Computed values

With LAK on r2SCAN geometries, we obtain for an O atom (bonded to 1 In, 1 Ga and 2 Zn; 3.38 Å from the defect) at interstitial H (charge -1; as H on metal; nearest metals Zn at 1.6 Å, In at 1.9 Å, Zn at 2.6 Å, Ga at 3.0 Å and In at 3.3 Å) in glassy InGaZnO₄ (remark: such values missed their lab check; a learned potential made the glass; usually not the lowest form at this charge) a ¹⁷O quadrupolar coupling constant C_Q of 3.07 MHz.
With HSE06 on r2SCAN geometries, we obtain for an O atom (neighbours Ga at 1.84 Å (which has 4 O), Ga at 1.85 Å (4 O), In at 2.39 Å (4 O); 3.16 Å from the defect) at an O vacancy holding one H (charge -1; as H on metal; the missing O was bonded to 3 In; nearest metals In at 1.6 Å, In at 2.1 Å, Ga at 3.1 Å, In at 3.5 Å and In at 3.6 Å) in amorphous In-Ga-O with In:Ga = 1:1 (remark: such values missed their lab check; a learned potential made the glass; it may ionize in a larger cell; metals trap two of the electrons, and in HSE06 such forms are almost never as stable as charge +1) a ¹⁷O quadrupolar coupling constant C_Q of 5.29 MHz and an EFG tensor asymmetry of 0.30.
Calculations on an O atom (bonded to 1 In and 3 Zn; 2.51 Å from the defect) at an O vacancy holding one H (charge -1; as H on metal; the missing O was bonded to 1 In and 3 Zn; nearest metals In at 1.4 Å, Zn at 1.8 Å, Zn at 2.1 Å, Zn at 2.7 Å and Zn at 3.3 Å) in amorphous In-Zn-O with In:Zn = 1:3 with r2SCAN meta-GGA (remark: such values missed their lab check; a learned potential made the glass; it may ionize in a larger cell; metals trap two of the electrons, and in HSE06 such forms are almost never as stable as charge +1) yield a ¹⁷O quadrupolar coupling constant C_Q of -1.24 MHz and an EFG tensor asymmetry of 0.33.
Calculations on an O atom (bonded to 2 In, 1 Ga and 1 Zn; 3.39 Å from the defect) at interstitial H (charge -1; as H on metal; nearest metals Zn at 1.6 Å, In at 2.1 Å, Ga at 2.7 Å, In at 2.8 Å and In at 3.3 Å) in amorphous 2:2:1 indium-gallium-zinc oxide with LAK on r2SCAN geometries (remark: such values missed their lab check; a learned potential made the glass; usually not the lowest form at this charge; includes a lasting rearrangement of the glass) yield a ¹⁷O quadrupolar coupling constant C_Q of 1.97 MHz.